Calculated properties

Formula	Case	Method	Remark	Apparent barrier along the proposed path, referenced to the gas-phase reactant [eV]
the reaction Al(CH3)3* → Al(CH3)2* + CH3* on Al/Ir-terminated IrAl(110)	-	rev-vdW-DF2	this method missed its lab check; the path may not begin at the reactant's pose; no saddle was found on the path	-1.81
the reaction SiH3CH3* → SiH2CH3* + H* on Ru(0001)	-	r2SCAN+rVV10//rev-vdW-DF2	the same calculation in rev-vdW-DF2 missed its lab check; it probably has a faster way to split; no saddle was found on the path; a reactant or product has no intact minimum	-2.84
decomposition of chemisorbed or physisorbed CH3I to surface-bound CH3 and I on Hf/N-terminated HfN(100)	-	RPBE//rev-vdW-DF2	no saddle, as the path falls straight to the products; a reactant or product has no intact minimum	-0.17
bond scission of adsorbed SiCl4 that gives SiCl3* and Cl* on molybdenum (111)	-	optB88-vdW//rev-vdW-DF2	the same calculation in rev-vdW-DF2 missed its lab check; it probably has a faster way to split; no saddle, as the path falls straight to the products; a reactant or product has no intact minimum; further bonds break past the saddle	-2.87
the reaction IrF6* → IrF5* + F* on Ir(111) precovered with 11.6 Al per nm²	1.03 nm² cell	r2SCAN+rVV10//rev-vdW-DF2	the same calculation in rev-vdW-DF2 missed its lab check on clean surfaces' barriers; the surface itself rearranges; the search may have missed a lower arrangement of the layer; no saddle was found on the path; further bonds break past the saddle	-7.47
Br2_ad → 2 Br_ad step on the Si-terminated (112) slab of tetragonal WSi2	-	r2SCAN+rVV10//rev-vdW-DF2	the same calculation in rev-vdW-DF2 missed its lab check; no saddle, as the path falls straight to the products; a reactant or product has no intact minimum	-2.76
the reaction Si2H6* → SiH3SiH2* + H* on Si-terminated C54-TiSi2(111) precovered with 4.4 CH3CH(CH3)O per nm²	1.36 nm² cell	rev-vdW-DF2	this method missed its lab check on clean surfaces' barriers; the layer has a lower arrangement that the search missed; the surface itself rearranges; counts from the reactant's rearranged layer; the top may be too high, as its layer is in a higher form than the reactant's; the search may have missed a lower arrangement of the layer; the barrier may be far too high, as the top wasn't joined to the reactant; no saddle, as the path falls straight to the products; further bonds break past the saddle	0.72
reaction TaCp(CO)4* → TaCp(CO)3* + CO* on Si-terminated TaSi2(10-12)	-	rev-vdW-DF2	this method missed its lab check; no saddle, and the path may rise further	-0.97
reaction Al(CH3)2(Cp)* → Al(CH3)(Cp)* + CH3* on Al-terminated Al3Ti(110)	-	r2SCAN+rVV10//rev-vdW-DF2	the same calculation in rev-vdW-DF2 missed its lab check; no saddle was found on the path; a reactant or product has no intact minimum	-1.33
bond scission of adsorbed Zn(C2H5)Cl that gives Zn(C2H5)* and Cl* on rhodium (111)	-	optB88-vdW//rev-vdW-DF2	the same calculation in rev-vdW-DF2 missed its lab check; no saddle, as the path falls straight to the products; a reactant or product has no intact minimum	-1.78
the reaction Al(C2H5)2I* → Al(C2H5)2* + I* on Al/Sc-terminated Al3Sc(111)	-	rev-vdW-DF2	this method missed its lab check; no saddle, as the path falls straight to the products	-1.95